Calculated properties

Within DFT-r2SCAN, an α-FeP4(1 3 1) slab (#14) (terminated by 7 P over 5 P, from the bulk band edges) is found to have a valence band maximum below the vacuum level of 5.4 eV.
a HfGe2O6(1 1 0) slab (#15) (terminated by GeO2 over O, from the bulk band edges) was studied in DFT-HSE06, where its valence band maximum below the vacuum level equals 9.2 eV.
The (20-1) surface of PbGe(PO4)2 (C2/c) (ending in half a plane of PbO2 over 2 O, from the bulk band edges) was studied in DFT-HSE06, where its valence band maximum below the vacuum level equals 8.7 eV.
Within DFT-HSE06, a HfLa2Se5(1 0 0) slab (#62) (terminated by Se over Se and 2 La, from the bulk band edges) is found to have a valence band maximum below the vacuum level of 4.7 eV.
Within DFT-r2SCAN, a NdNaS2(0001) slab (#166) (terminated by a half layer of Na over S, from the bulk band edges) (remark: 4f levels left out) is found to have a valence band maximum below the vacuum level of 3.8 eV.
Within DFT-r2SCAN, a PrHF10B2(1 0 -1) slab (#11) (terminated by F (out of 4 F) over F (out of F2B), H, FB (out of F2B), 3 F (out of 4 F) and FB, from the bulk band edges) (remark: 4f levels left out) is found to have a valence band maximum below the vacuum level of 11.0 eV.
Within DFT-r2SCAN, the (100) surface of BeCdSi2P4 (I-4) (ending in 2 P over BeCdSi2, from the bulk band edges) is found to have a valence band maximum below the vacuum level of 5.6 eV.
an AlGaAg2Te4(1 1 0) slab (#82) (terminated by Te over AgGa, from the bulk band edges) was studied in DFT-HSE06, where its valence band maximum below the vacuum level equals 5.5 eV.
Within r2SCAN+rVV10, a Pd3Rb2Se4(0 0 1) slab (#70) (terminated by Rb over 2 Se, from the bulk band edges) is found to have a valence band maximum below the vacuum level of 3.8 eV.
Within DFT-HSE06, a BiLaBa2O6(1 1 -1) slab (#12) (terminated by O over 2 Ba, from the bulk band edges) is found to have a valence band maximum below the vacuum level of 4.9 eV.
a BaVO5SeF(0 1 0) slab (#61) (terminated by F over Ba, from the bulk band edges) was studied in DFT-r2SCAN, where its valence band maximum below the vacuum level equals 6.3 eV.
Measurements on Cu2ZnSnS4 (I-4) find an ionisation energy of 5.28 eV (single crystal, XPS). The (001) surface of Cu2ZnSnS4 (I-42m) (ending in half a plane of Cu over 2 S, from the bulk band edges) was studied in DFT-HSE06, where its valence band maximum below the vacuum level equals 5.4 eV.
Within DFT-HSE06, a V3BaO8(1 0 2) slab (#2) (terminated by a half layer of O over O, from the bulk band edges) is found to have a valence band maximum below the vacuum level of 7.8 eV.
Within r2SCAN+U, a V2CaO4(0 0 1) slab (#14) (terminated by Ca over O, from the bulk band edges) is found to have a valence band maximum below the vacuum level of 2.9 eV.
The (001) surface of SrMo2O2(P2O7)2 (P21/c) (ending in O over O, P and O, from the bulk band edges) was studied in r2SCAN+U, where its valence band maximum below the vacuum level equals 8.1 eV.
a Sc2MnNiO6(0 1 0) slab (#14) (terminated by O over O and Sc, from the bulk band edges) was studied in r2SCAN+U, where its valence band maximum below the vacuum level equals 6.3 eV.